## Mg3Zn2In intermetallic, (110)-oriented slab, ≈9-Å-thick layer with the outermost Mg substituted by Li, indices in the ordered crystal's lattice basis
PBEsol results
density of states within about 0.2 eV of the Fermi energy: 0.355 states/eV per atom

## CaZnGe (P63/mmc)
PBEsol results
density of states within about 0.4 eV of the Fermi energy: 0.231 states/eV per atom

## hexagonal perovskite Nb4Ba5O15, Cd_Nb (3-fold site), 1 out of 4
PBEsol results
ΔE_sub: 11.28 eV

## marcasite-type ruthenium dinitride, In_Ru, 1 out of 8
HSE06 results
density of states within about 0.4 eV of the Fermi energy: 0.136 states/eV per atom

## Mg4Zn4S7Se (P3m1), neutral Zn vacancy (site 2 of 4), 48-atom cell
HISS results
computed largest energy gap near the Fermi level: 2.951 eV
computed energy separation between the highest filled and lowest empty states: 0.129 eV
net spin magnetic moment per cell: 2 Bohr magnetons
largest local magnetic moment (spin contribution): 0.398 Bohr magnetons

## CrPS3Te, two-dimensional crystal
MGGAC results
conduction band minimum below the vacuum level: 5.23 eV

## YB6 (yttrium hexaboride) (Pm-3m, cubic), (110) surface plane, 8.6 Å thick
LDA results
density of states within about 0.2 eV of the Fermi energy: 0.276 states/eV per atom

## strontium zinc arsenide Sr2Zn2As3 (C2/m, monoclinic), Al_Zn (site 1 of 2), 1 out of 12
AM05 results
remark: doubtful: it includes the strain energy of another functional's geometry
ΔE_sub: 0.08 eV

## Fe4CoNi3 intermetallic (I4/mmm, tetragonal), Ag_Ni (next to 2 Co, 8 Fe and 2 Ni), 1 out of 12
PBEsol results
lattice parameter along the a axis: 5.002 Å
c: 7.021 Å
average nearest-neighbor distance at the 12-coordinate dopant site: 2.558 Å
volumetric strain based on volume per atom: 2.056 %

## t-lanthanum orthovanadate, Ca_La, 1 out of 6
PBEsol results
ΔE_sub: 4.27 eV

## LaY2Ni4Zn2 intermetallic (C2/m, monoclinic), (010) surface plane, 8.2 Å thick
r²SCAN results
vacuum work function: 3.39 eV

## KLiPdCl6 (P312), neutral Cl interstitial, 27-atom cell, from the pure elements
PBEsol results
formation energy: 0.66 eV